According to PBEsol, the band of the O-H stretch of hydrogen-bonded OH bonded to Si (one mode per cell) at the reacting site before the step B-O-H* + Hf(NMe2)4 → B-O-Hf(NMe2)3* + HNMe2 (earlier: BCl3 binds at O-H and loses Cl as HCl, then H2O replaces the grafted group's Cl with OH, releasing HCl (twice)) on α-cristobalite SiO2(101) with 4.9 single silanols per nm² (1.6 nm² cell) has an average length of the bonds undergoing the stretching vibration of 0.987 Å.